First-principles data

An O atom (bonded to 1 In and 2 Ga; 2.32 Å from the defect) at interstitial H (charge -1; as H on metal; nearest metals Ga at 1.6 Å, Ga at 1.8 Å, Ga at 2.9 Å, Ga at 3.1 Å and In at 3.2 Å) in amorphous indium-gallium oxide (1:2 In:Ga) was studied in r2SCAN meta-GGA (remark: such values missed their lab check; a learned potential made the glass; usually not the lowest form at this charge; includes a lasting rearrangement of the glass), where its electric quadrupole coupling constant C_Q of the O-17 nucleus equals 5.83 MHz and its electric-field-gradient (EFG) asymmetry η equals 0.21.

An O atom (bonded to 1 Ga and 3 Zn; 2.93 Å from the defect) at an O vacancy holding one H (charge +1; as H on metal; the missing O was bonded to 2 Ga and 1 Zn; nearest metals Ga at 2.1 Å, Zn at 2.3 Å, Ga at 2.4 Å, Ga at 3.0 Å and Zn at 3.2 Å) in amorphous gallium-zinc oxide (1:2 Ga:Zn) was studied in HSE06 on r²SCAN geometries (remark: such values missed their lab check; a learned potential made the glass; includes a lasting rearrangement of the glass), where its electric quadrupole coupling constant C_Q of the O-17 nucleus equals -3.12 MHz.

An O atom (bonded to 3 In at 2.15 Å) in amorphous indium-gallium oxide (1:1 In:Ga) (pristine, quenched model 6) was studied in r²SCAN with semicore states (remark: such values missed their lab check; a learned potential made the glass), where its electric quadrupole coupling constant C_Q of the O-17 nucleus equals 2.64 MHz.

Within r²SCAN with semicore states, an O atom (bonded to 1 Ga and 2 Zn at 1.83 to 1.98 Å) in amorphous Ga-Zn oxide (Ga:Zn = 2:1) (defect-free, quenched sample 6) (remark: such values missed their lab check; a learned potential made the glass) is found to have an electric quadrupole coupling constant C_Q of the O-17 nucleus of 5.32 MHz.

Within HSE06 on r²SCAN geometries, an O atom (bonded to 3 Ga; 2.84 Å from the defect) at an O vacancy with one H 2.0 Å away (charge -1; as H on metal; the missing O was bonded to 3 Ga; the metals nearest to the vacant site are Ga at 1.2 Å, Ga at 1.5 Å, Ga at 2.9 Å, Ga at 3.3 Å and Ga at 3.5 Å) in amorphous Ga-Zn oxide (Ga:Zn = 5:1) (remark: such values missed their lab check; a learned potential made the glass; metals trap two of the electrons; includes a lasting rearrangement of the glass) is found to have an electric quadrupole coupling constant C_Q of the O-17 nucleus of 5.96 MHz.

Within r²SCAN with semicore states, an O atom (bonded to 1 In and 2 Ga at 1.78 to 2.11 Å) in amorphous In-Ga oxide (In:Ga = 1:5) (defect-free, quenched sample 3) (remark: such values missed their lab check; a learned potential made the glass) is found to have an electric quadrupole coupling constant C_Q of the O-17 nucleus of 5.71 MHz.

Within HSE06 on r²SCAN geometries, an O atom (neighbours In at 2.10 Å (which has 5 O), In at 2.16 Å (5 O), In at 2.20 Å (5 O), In at 2.62 Å (6 O); 2.66 Å from the defect) at an O vacancy holding one H (charge +1; as H on metal; the missing O was bonded to 2 In and 2 Zn; nearest metals Zn at 2.0 Å, In at 2.1 Å, Zn at 2.1 Å, In at 2.5 Å and Zn at 2.9 Å) in amorphous indium-zinc oxide (1:2 In:Zn) (remark: such values missed their lab check; a learned potential made the glass) is found to have an electric quadrupole coupling constant C_Q of the O-17 nucleus of -1.91 MHz and an electric-field-gradient (EFG) asymmetry η of 0.66.

Within r2SCAN meta-GGA, an O atom (bonded to 1 In and 3 Zn; 2.52 Å from the defect) at an O vacancy holding one H (charge -1; as H on metal; the missing O was bonded to 1 Ga and 3 Zn; nearest metals Zn at 1.7 Å, Ga at 2.1 Å, Zn at 2.5 Å, Zn at 2.8 Å and In at 2.8 Å) in amorphous In-Ga-Zn-O (In:Ga:Zn = 2:1:2) (remark: such values missed their lab check; a learned potential made the glass; it may ionize in a larger cell; metals trap two of the electrons, and in HSE06 such forms are almost never as stable as charge +1) is found to have an electric quadrupole coupling constant C_Q of the O-17 nucleus of 1.63 MHz and an electric-field-gradient (EFG) asymmetry η of 0.40.